{"compound": "Lu2Si2O7 (lutetium disilicate)", "space_group": "P4_32_12", "method": "r²SCAN shifted to the HSE06 gap", "RI at 589 nm (polarization ⊥ c)": 1.80, "c-axis refractive index at 589 nm": 1.79, "experiment": "Lu2Si2O7 (C2/m): refractive index 1.74 (Ce-doped)"}